DFT results

When an O atom (bonded to 1 In and 2 Ga; 3.78 Å from the defect) at an O vacancy (charge 0; the missing O was bonded to 1 In and 2 Zn; nearest metals Zn at 1.4 Å, In at 1.7 Å, Zn at 1.8 Å, In at 3.2 Å and Zn at 3.5 Å) in a-InGaZnO₄ obtained at a quenching rate of 270 K ps⁻¹ is calculated with HSE06 on r2SCAN geometries (remark: such values missed their lab check; a learned potential made the glass; the structure isn't a minimum in HSE06; the sign means little, as η is near 1), the C_Q (e²qQ/h) of ¹⁷O is 3.35 MHz.